First-principles data

KCdZn2(BO3)2F (P-31c) was studied in BSE on r²SCAN, where its O K-edge XLD equals 2.90 Mb and its Bethe-Salpeter exciton binding energy Eb of the first O 1s absorption peak equals -0.4 eV. LaNb7O19 (P321) was studied in BSE on r²SCAN, where its O K-edge XLD equals 2.38 Mb and its Bethe-Salpeter exciton binding energy Eb of the first O 1s absorption peak equals -0.1 eV. orthorhombic silver sulfate was studied in BSE on r²SCAN, where its O K-edge XLD equals 0.62 Mb and its Bethe-Salpeter exciton binding energy Eb of the first O 1s absorption peak equals -3.2 eV. Within BSE on r²SCAN, Zr3SiO8 (I-42m) is found to have an O K-edge XLD of 0.56 Mb and a Bethe-Salpeter exciton binding energy Eb of the first O 1s absorption peak of 1.0 eV. Within BSE on r²SCAN, Dy3BiO4Cl4 (P4mm) is found to have an O K-edge XLD of 1.05 Mb and a Bethe-Salpeter exciton binding energy Eb of the first O 1s absorption peak of -1.2 eV. Within BSE on r²SCAN, K4Pd(PO4)2 (P-1) is found to have an O K-edge XLD of 3.32 Mb and a Bethe-Salpeter exciton binding energy Eb of the first O 1s absorption peak of 2.8 eV. Within BSE on r²SCAN, Rb2MoO4 (C2/m) is found to have an O K-edge XLD of 2.94 Mb and a Bethe-Salpeter exciton binding energy Eb of the first O 1s absorption peak of 3.9 eV. Within BSE on r²SCAN, Pr3O4Br (Cmcm) is found to have an O K-edge XLD of 1.70 Mb and a Bethe-Salpeter exciton binding energy Eb of the first O 1s absorption peak of 0.5 eV.